## NaHfZrN3 in C2/m
SOGGA results
remark: doubtful: it includes the strain energy of another functional's geometry
mixing energy relative to NaHf2N3 and NaZr2N3 in the P-3m1 structure: 1.596 meV/atom